DFT results

Sb in a dilute Cu–Sb alloy at 360 °C and −1.5 GPa by PBEsol barriers and modes in the five-frequency model (remark: positive pressure is hydrostatic tension) => log10 impurity diffusivity [cm^2/s] -16.30
SiC: 4H-SiC with 2 N and 1 O added, and 1 C and 1 Si removed, in charge state −1, structure 4b2667 by our DFT code (PBEsol) => energy change from the start -1.75 eV
monoclinic PbCuOBr [P21/m, no. 11] by rev-vdW-DF2 => density ρ 6.92 g/cm3, energy above the convex hull of competing phases 129 meV atom⁻¹
trigonal NaGeSbTe3 [P3m1, no. 156] by HSE06 => calculated smallest direct gap 1.36 eV
K-doped SnSe (10^15.3 cm⁻³) grown at 320 °C with an anion share of 1 by HSE (33% exact exchange) defect energies in mass action (remark: an upper limit) => base-10 logarithm of the compensating charge per cubic centimeter 12
Cd-doped InSe (10^17.95 cm⁻³) grown at 650 °C with an anion share of 1 by HSE06 defect energies in mass action (remark: in holes, at the solubility limit) => log₁₀(doping limit/cm⁻³) 16.53
LuNi [Cmcm] by PBE => volume 19 Å³ per atom
Mg-doped CuScO2 (10^20.2 cm⁻³) grown at 1100 °C with an anion share of 0.7 and a Cu share of 0.5 by VASP (PBEsol) => acceptor energy level 0.256 eV